HZO [Pc, No. 7], substitutional Y impurity at the Zr site complexed with the O vacancy, O site, CN = 1 Hf + 2 Zr, ⟨d⟩ = 2.11 Å, M = 1 μB (q = 0) and 0 μB (q = -1), metastable geometry for q = -1
functional: HSE06
remark: the pair isn't bound at some charges; such energies were too low in their lab check
vertical emission energy if radiative (electron capture at charge 0): 0.32 eV
vertical photoionization energy (electron release from charge -1): 2.09 eV

β-gallium oxide [C2/m, No. 12], substitutional Sn impurity at the Ga site complexed with the Ga vacancy, charge 0, spin 1, on the Ga site with 4 O at a mean 1.84 Å and the Ga site with 4 O at a mean 1.84 Å, about C2h symmetry, nucleus: Ga with 6 O at 1.92 to 2.08 Å, 1.98 Å from the atom with the most spin, mean of 4 alike
functional: HSE06
remark: the isotropic part lacks core polarization
isotropic ⁶⁹Ga hyperfine coupling a: -41.8 MHz
axial ⁶⁹Ga hyperfine coupling b (A∥ = a + 2b): -0.28 MHz